r²SCAN with HSE06 band edges run on YGe/ZnO(0001) Schottky contact (remark: this method failed its lab check) finished: electron injection barrier = -0.31 eV, hole injection barrier = 2.81 eV
r2SCAN meta-GGA run on MoP/c-BN(001) Schottky contact finished: interfacial energy = 5.08 J/m2
r²SCAN+rVV10 run on AlInAs₂(100) (P-4m2) [zincblende (110)]/CdS(110) (F-43m) finished: W_sep = 1.57 J/m2, closest approach of atoms across the junction = 2.31 Å, interfacial dipole = 0.14 eV
r²SCAN+rVV10 run on WSeTe/MoₓW₁₋ₓTe₂ (x = 0.75) bilayer finished: interface binding energy = 17.36 meV/Å², interlayer distance d = 3.918 Å, interfacial dipole = -0.057 eV
r²SCAN with HSE06 band edges run on NbSr on amorphous ZrO2 (remark: a learned potential made the glass; doubtful) finished: hole injection barrier = 4.401 eV
HSE06 hybrid DFT run on MgGeAs₂(101) (I-42d)/CuInSe₂(101) (I-42d) junction, fit 2 (remark: this method missed its lab check) finished: valence band lineup (film measured from the substrate) = 0.39 eV, conduction band lineup (film measured from the substrate) = 1.18 eV
r²SCAN+rVV10 run on monolayer WSSe (S side down) on Mo(110) finished: unrelaxed work of separation W_sep = 1.588 J/m2, monolayer–substrate separation = 2.375 Å, WF of the contact = 4.681 eV, vacuum level change (sheet-covered minus bare surface) = -0.788 eV
r²SCAN+rVV10 with HSE06 band edges run on P4/mmm MnAl(101) on Fm-3m Rb2Te(110) (remark: this method failed a lab check: a barrier's change between two metals on one substrate) finished: electron injection barrier = 0.50 eV, hole injection barrier = 2.02 eV
r²SCAN+rVV10 run on SrSn(111) (Cmcm)/ZrSe₃(001) (P2₁/m) (remark: this method failed a lab check: work of separation) finished: W_sep = 1.00 J/m2
HSE06+SOC run on MgTe/CdTe on Cd0.375Mg0.625Te(001) finished: conduction band lineup (second layer measured from the first layer) = -1.012 eV, valence band lineup (first layer measured from the second layer) = -0.706 eV, calculated band gap of the first layer = 2.980 eV, calculated band gap of the second layer = 1.262 eV
r²SCAN+rVV10 run on Im-3m Fe(100) on Fm-3m NaI(100) finished: d_min (film–substrate) = 3.09 Å, interfacial dipole = 0.88 eV
r²SCAN with HSE06 band edges run on InZn/Al₂O₃ stack (remark: a learned potential made the glass; doubtful) finished: hole injection barrier = 4.568 eV